Simulation summary

trirutile magnesium ditantalate, (100) face
functional: DFT-r2SCAN
adsorption energy of atomic hydrogen on a surface anion: 0.53 eV